DFT results

compound; space group; case; theory; remark; result
ZrMoSi6; P4/mmm; on the lattice of ZrMoAl6; BEEF-vdW; -; "electronic density of states near the Fermi level (within about 0.2 eV) 0.664 states/eV per atom; spin polarization around the Fermi energy -6.82 %; largest local spin magnetic moment μ_spin 0.486 Bohr magnetons"
In2AgCu3Au2; C222; -; PBEsol; doubtful; electronic density of states near the Fermi level (within about 0.2 eV) 0.319 states/eV per atom
HfSc2O5; C2/c; -; PBEsol; doubtful; effective mass of electrons 1.67 m0
ordered Sn0.375Si0.125Ge0.5; Cm; -1.5% strain applied along the [001] axis; PET-OMat-S (machine-learned potential); -; min. optical phonon freq. at Γ (imag. as negative) 32.39 cm⁻¹
ilmenite CdSnO3; R-3; +0.75% uniaxial strain along [11-20]; r2SCAN; -; static dielectric constant 11.7
Hf2Sn3S10; P-3m1; +5.4% shear strain between [11-20] and [0001]; HSE06+D3(BJ); -; computed E_g 1.89 eV
niobium digermanide (NbGe2); I4/mmm; same cell size and shape as WGe2; LDA; -; min. optical phonon freq. at Γ (imag. as negative) 190.3 cm⁻¹
PdMoNbZr; F-43m; -; HSE06; -; "c44 68.02 GPa; Poisson's ratio (Voigt–Reuss–Hill average) 0.341; longitudinal acoustic velocity (polycrystalline average) 5.471 km/s; v_t (polycrystal) 2.688 km/s; Debye temperature derived from elastic moduli 347.6 K"